DFT results

WNi4 (I4/m), (001) top surface, current in that plane and perpendicular to [100], single crystal with fully diffuse surfaces by r2SCAN + a Boltzmann size-effect model (remark: not checked against measurements; its bulk resistivity comes from a calculation that missed its lab check) → resistivity of a 5 nm wide square wire at 295 K 63.2 μΩ·cm, resistivity of a 10 nm wide square wire at 295 K 47.6 μΩ·cm, resistivity of a 20 nm wide square wire at 295 K 39.8 μΩ·cm
Ta3B4 (Immm), monocrystalline with (101) top facet, current flow in the plane of that facet and normal to [010], zero surface specularity by r2SCAN + a Boltzmann size-effect model (remark: not checked against measurements; its bulk resistivity comes from a calculation that missed its lab check) → resistivity of a 5 nm wide square wire at 295 K 36.1 μΩ·cm, resistivity of a 10 nm wide square wire at 295 K 23.4 μΩ·cm, resistivity of a 20 nm wide square wire at 295 K 17.0 μΩ·cm